{"formula": "SrPtSb", "sg": "P-6m2, #187", "case": "neutral interstitial hydrogen atom (H_i), 24 atoms/cell", "xc": "optPBE-vdW", "density of states within about 0.4 eV of the Fermi level [states/eV per atom]": 0.509}
{"formula": "TiMo3", "sg": "Cmmm, #65", "xc": "r²SCAN+rVV10", "remark": "doubtful: the average over energy may be far from the value at the Fermi level itself, and can even change the other way", "density of states within about 0.4 eV of the Fermi level [states/eV per atom]": 0.807}